crystal, space group, case, method, remark, result
V10Pb3Si3, "P-62m, hexagonal", -, AM05, doubtful: it includes the strain energy of another functional's geometry, ΔH_f 0.05 eV/atom
Mo5B6, "Cmmm, orthorhombic", (001) plane strained biaxially by -3%, r2SCAN, -, DOS near E_F (about ±0.4 eV) 0.402 states/eV per atom
Pb5S3Te2, "R-3m, rhombohedral", (0001) plane strained biaxially by +1.6%, PBEsol, -, direction-averaged hole mass m_h (harmonic mean) 0.119 m₀; strain energy per atom 3.208 meV/atom; ⟨σ_∥⟩ (tension positive) 1.132 GPa
BSb, -, "sheet, strained -1% along both in-plane axes", SevenNet-0 (machine-learned potential), without LO-TO splitting, highest Γ-point phonon frequency 499 1/cm